Computed values

| formula | symmetry | system | theory | remark | average electron effective mass [m₀] |
|---|---|---|---|---|---|
| monoclinic Rb2SrSn2Se4 | C2/m | - | PBEsol | - | 0.30 |
| monoclinic InGa2Al2P5 | Cm | - | MS0 | doubtful | 0.37 |
| triclinic TlAsS2 | P-1 | isolated sheet, 2-layer-thick film | LDA | - | 0.35 |
| cubic Ra2CaWO6 | Fm-3m | - | PBEsol | - | 0.74 |
| monoclinic Rb2BaCd2Se3S | Cm | - | r2SCAN | - | 0.28 |
| triclinic Li4Cd2Si2SeS5Te2 | P1 | - | LDA | - | 0.23 |
| CdNiF4 | Cmmm | - | LDA+U | - | 0.46 |
| monoclinic Sr2PbS3 | C2/c | - | LDA | doubtful | 0.45 |
| tetragonal K2MnCl4Br2 | I4/mmm | - | vdW-DF2 | - | 0.76 |
| monoclinic HfSnS4 | C2/c | isolated sheet, layer number N = 1 | rVV10 | - | 0.51 |
| orthorhombic K2LiAlP2 | Ibam | - | r2SCAN-L | - | 0.59 |
| monoclinic GeBiSbTe4 | C2/m | isolated sheet, 2-layer-thick film | LDA | - | 0.09 |